Computed values

An isolated sheet of Te₂As₂S (No. 166) (2 layers) was studied in HSE06+D3, where its ionization energy equals 5.07 eV.